crystal, theory, remark, N-H distance in the transition state (breaking bond) [Å], magnitude of the transition state's imaginary frequency (rigid slab) [cm-1], net Bader charge on the adsorbate in the transition state [e], zero-point correction to the forward barrier [eV]
"cleavage of hydrogen from surface-bound CNH, with CN and H both staying adsorbed, on NiAl(100) terminated by aluminum", rev-vdW-DF2, -, 1.55, 1066, -2.16, -0.19
CH2NH2* → CH2NH* + H* on Si/Ti-terminated Ti5Si3(0001), rev-vdW-DF2, the program warned about an electronic state, 1.50, 1124, -1.03, -0.23